Formula  Space group  Method  Bulk modulus [GPa]
HfYB4  Pmmm  SevenNet-l3i5 (machine-learned potential)  210
tetragonal MgNiPd2  P4/mmm  HSE06 hybrid DFT  137
orthorhombic Sr4SSe3  Pmmm  DFT (PBEsol)  47
rhombohedral Y2TeS  R-3m  SevenNet-l3i5 (machine-learned potential)  70
tetragonal MgZrNi2  P4/mmm  GAM  94
MgHg3S2Se2  Fmm2  PET-OMat-S (machine-learned potential)  46
Na2Be2PAs  P-6m2  PET-OMat-S (machine-learned potential)  48
monoclinic Sr2BiTaO6  C2/m  DFT (PBEsol)  136
tetragonal ZrMo2N  P4/nmm  HSE06 hybrid DFT  267
orthorhombic Ra3SrS4  Cmmm  DFT (PBEsol)  45
triclinic AlGa3S6  P1  PET-OMat-S+D3(BJ) (machine-learned potential)  38
monoclinic Ba2AlIn3Se4Te4  Pm  DFT (PBEsol)  24
orthorhombic Pb3CdSTe3  Amm2  PET-OMAD-S (machine-learned potential)  29
D022 niobium trialuminide  -  PET-OMAD-S (machine-learned potential)  115
triclinic Ag2ZnSiSe3S  P1  DFT (PBEsol)  48
monoclinic Al2GaPO7  Cm  DFT (PBEsol)  172
V6PdSi  Pm-3  r2SCAN meta-GGA  210
YNiSi  P63/mmc  PET-OMat-S (machine-learned potential)  100
Pb5ZnS5Te  Cm  PET-OMat-S (machine-learned potential)  28
rhombohedral Ti2V3Mn  R-3m  DFT (PBEsol)  181
monoclinic Zn2PbSiN4  Pm  DFT (PBEsol)  120
H4PbNCl3  R3  DFT (PBEsol)  28
monoclinic strontium cyanamide  C2/m  DFT (PBEsol)  63
rhombohedral AlAsTe2  R3m  PET-OMAD-S (machine-learned potential)  41